DFT results

At the DD-PBE0 on HSE06 geometries level, a pair made of O-site N and a Cu interstitial (N(O)–Cu(i)) in sapphire (Al2O3) (q = +1, S = 1/2, approximately C1 symmetry) shows a spin population summed over all Al atoms of 0.01 electrons, a spin population summed over all Cu atoms of 0.67 electrons, a spin population summed over all N atoms of 0.14 electrons and a spin population summed over all O atoms of 0.18 electrons. According to PBEsol on HSE06 geometries, Al-site Os (OsAl) in aluminum nitride AlN (Q = +2, S = 1/2, point group ~Cs) has a spin population summed over all Al atoms of 0.08 electrons, a spin population summed over all N atoms of 0.34 electrons and a spin population summed over all Os atoms of 0.58 electrons. At the PBEsol on HSE06 geometries level, a pair made of Ga-site Al and Ga-site Zn (AlGa–ZnGa) in gallium nitride GaN (q = 0, S = 1/2, approximately C1 symmetry) shows a spin population summed over all Al atoms of 0.00 electrons, a spin population summed over all Ga atoms of 0.01 electrons, a spin population summed over all N atoms of 0.96 electrons and a spin population summed over all Zn atoms of 0.03 electrons. According to PBEsol on HSE06 geometries, a pair made of Ge-site Al and Ge-site Al (AlGe–AlGe) in α-quartz GeO2 (q = -1, S = 1/2, approximately C1 symmetry) has a spin population summed over all Al atoms of -0.01 electrons, a spin population summed over all Ge atoms of 0.00 electrons and a spin population summed over all O atoms of 1.01 electrons.